[r2SCAN] Mn at the Σ13 symmetric tilt grain boundary of hcp Ru with boundary plane (31-40) and tilt axis [0001], substitutional at the most compressed Ru site, one solute per 0.83 nm² (remark: this method missed its lab check): segregation energy relative to a substitutional site in bulk Ru (negative = favorable segregation) = -0.30 eV